Computed values

crystal, symmetry, case, functional, density of states N(E) averaged over approximately E_F ± 0.2 eV [states/eV per atom]
Si5C(100), "Imm2, #44", t_film = 5.3 Å, PBE, 0.550